As measured, InSe (hexagonal) has a hole mass of 0.5 m_e (in the basal plane). Within PBE+D3(BJ), epsilon-InSe (space group P6̄m2, No. 187) is found to have a directional harmonic mean hole mass ⟨1/mh*⟩⁻¹ of 0.107 m_e. Cs₂MgZnF₆ (space group Fm3̄m, No. 225) was studied in DFT (PBEsol) (remark: doubtful), where its directional harmonic mean hole mass ⟨1/mh*⟩⁻¹ equals 2.506 m_e. Ge₂Sn₃SiN₈ (space group Pm, No. 6) was studied in DFT (PBEsol) (remark: doubtful), where its directional harmonic mean hole mass ⟨1/mh*⟩⁻¹ equals 3.394 m_e. RbAlHf₂S₄O₂ (space group Cmmm, No. 65) was studied in mBJ, where its directional harmonic mean hole mass ⟨1/mh*⟩⁻¹ equals 0.926 m_e. Within DFT-LDA, Y₂ScIn₃AlGaN₈ (space group Cm, No. 8) (remark: doubtful) is found to have a directional harmonic mean hole mass ⟨1/mh*⟩⁻¹ of 0.571 m_e. Within DFT (PBEsol), LiAl₅O₈ (space group Pmna, No. 53) (remark: doubtful) is found to have a directional harmonic mean hole mass ⟨1/mh*⟩⁻¹ of 1.977 m_e. An isolated sheet of 3R-MoSe₂ (2 layers) was studied in rVV10, where its directional harmonic mean hole mass ⟨1/mh*⟩⁻¹ equals 1.330 m_e. Within r2SCAN meta-GGA, an isolated sheet of rhombohedral BN (3 layers) is found to have a directional harmonic mean hole mass ⟨1/mh*⟩⁻¹ of 1.165 m_e. Within PBE+D3(BJ), Sn₂S₃Se (space group Cm, No. 8) (remark: doubtful) is found to have a directional harmonic mean hole mass ⟨1/mh*⟩⁻¹ of 0.896 m_e. Within GLLB-SC, HfZrTi2S8 (space group P2) is found to have a directional harmonic mean hole mass ⟨1/mh*⟩⁻¹ of 0.314 m_e. An isolated sheet of WSSe (space group P3̄m1, No. 164) (3 layers) was studied in PBE+D3(BJ), where its directional harmonic mean hole mass ⟨1/mh*⟩⁻¹ equals 0.680 m_e. BaSrHfPbO₆ (space group Pmmm, No. 47) was studied in DFT (PBEsol) (remark: doubtful), where its directional harmonic mean hole mass ⟨1/mh*⟩⁻¹ equals 1.148 m_e. Within GLLB-SC, MgCdGe₂P₄ (space group I4̄, No. 82) is found to have a directional harmonic mean hole mass ⟨1/mh*⟩⁻¹ of 0.317 m_e. Within DFT-LDA, an isolated sheet of 4H-CdI₂ (space group P6₃mc, No. 186) (3 layers) is found to have a directional harmonic mean hole mass ⟨1/mh*⟩⁻¹ of 0.555 m_e. Cd₄Se₃S (space group P4̄3m, No. 215) was studied in DFT (PBEsol), where its directional harmonic mean hole mass ⟨1/mh*⟩⁻¹ equals 0.155 m_e, its GH equals 15.77 GPa, its isotropic Young's modulus in the Voigt–Reuss–Hill (VRH) scheme equals 43.14 GPa, its ΔH_mix relative to CdSe (F4̄3m) and CdS (F4̄3m) equals 4.107 meV atom⁻¹, its ν (Hill average) equals 0.368 and its aggregate compressional wave velocity VP equals 3.716 km s⁻¹. Within DFT (PBEsol), CaCdSn₂O₆ (space group R3, No. 146) is found to have a directional harmonic mean hole mass ⟨1/mh*⟩⁻¹ of 2.103 m_e and a ΔH_mix relative to CaSnO₃ (R3̄) and CdSnO₃ (R3̄) of -5.830 meV atom⁻¹. InGaAl2O6 (space group P1) was studied in DFT (PBEsol) (remark: doubtful: it relaxed to a cell whose proportions differ from the given one's by over 8%), where its directional harmonic mean hole mass ⟨1/mh*⟩⁻¹ equals 4.306 m_e. Within PBE+D3, InAl₃O₆ (space group R3, No. 146) is found to have a directional harmonic mean hole mass ⟨1/mh*⟩⁻¹ of 2.101 m_e. Within DFT-LDA, Ga₆TeSe₃S₂ (space group Cm, No. 8) is found to have a directional harmonic mean hole mass ⟨1/mh*⟩⁻¹ of 0.229 m_e. Na6AgAuO2 (space group Fm-3m) was studied in DFT (PBEsol), where its directional harmonic mean hole mass ⟨1/mh*⟩⁻¹ equals 0.415 m_e, its GH equals 20.43 GPa, its isotropic Young's modulus in the Voigt–Reuss–Hill (VRH) scheme equals 50.71 GPa, its maximum zone-centre vibrational frequency of the computational cell equals 355.6 cm^-1 and its ΔH_mix relative to Na₃AuO (Pm3̄m) and Na₃AgO (Pm3̄m) equals -0.017 meV atom⁻¹. Within DFT (PBEsol), GaAl₅SbAs₅ (space group Pm, No. 6) is found to have a directional harmonic mean hole mass ⟨1/mh*⟩⁻¹ of 0.222 m_e and a ΔH_mix relative to GaAl₅Sb₆ (Pm) and GaAl₅As₆ (Pm) of 17.14 meV atom⁻¹. YScAl₂N₄ (space group Pmm2, No. 25) was studied in DFT-LDA, where its directional harmonic mean hole mass ⟨1/mh*⟩⁻¹ equals 0.429 m_e. Cd₂InGa₃O₈ (space group R3̄m, No. 166) was studied in DFT (PBEsol) (remark: doubtful), where its directional harmonic mean hole mass ⟨1/mh*⟩⁻¹ equals 2.551 m_e. Within DFT-LDA, TiSiO₄ (space group P2, No. 3) (remark: doubtful) is found to have a directional harmonic mean hole mass ⟨1/mh*⟩⁻¹ of 2.663 m_e. Within r²SCAN+rVV10, an isolated sheet of HfZrSe₄ (space group C2/m, No. 12) (1 layer) is found to have a directional harmonic mean hole mass ⟨1/mh*⟩⁻¹ of 0.196 m_e. Within PBE+D3, BiSbSTe₂ (space group R3m, No. 160) is found to have a directional harmonic mean hole mass ⟨1/mh*⟩⁻¹ of 0.119 m_e. YSc4Al2N7 (space group Cm) was studied in DFT (PBE), where its directional harmonic mean hole mass ⟨1/mh*⟩⁻¹ equals 0.447 m_e. NaY₂CuS₄ (space group Cmcm, No. 63) was studied in DFT (PBEsol), where its directional harmonic mean hole mass ⟨1/mh*⟩⁻¹ equals 0.640 m_e, its GH equals 32.21 GPa, its isotropic Young's modulus in the Voigt–Reuss–Hill (VRH) scheme equals 81.36 GPa and its maximum zone-centre vibrational frequency of the computational cell equals 339.9 cm^-1. A sheet of Mo2SeS3 was studied in GFN1-xTB (tight binding), where its directional harmonic mean hole mass ⟨1/mh*⟩⁻¹ equals 1.356 m_e. KNaTaNbO₆ (space group F4̄3m, No. 216) was studied in DFT (PBEsol) (remark: doubtful), where its directional harmonic mean hole mass ⟨1/mh*⟩⁻¹ equals 1.512 m_e. In₆Te₂SeS₃ (space group Cm, No. 8) was studied in r²SCAN+D4, where its directional harmonic mean hole mass ⟨1/mh*⟩⁻¹ equals 0.300 m_e and its ΔH_mix relative to In₂SeS (R3m) and In₂TeS (R3m) equals -1.500 meV atom⁻¹. Within DFT-LDA, a sheet of As4Se3S3 is found to have a directional harmonic mean hole mass ⟨1/mh*⟩⁻¹ of 0.545 m_e.